First-principles data

Compound, Symmetry, Theory, Density of states within about 0.4 eV of the Fermi level [states/eV per atom]
TaNb₅P₆, "Pmm2, orthorhombic", PBEsol, 0.281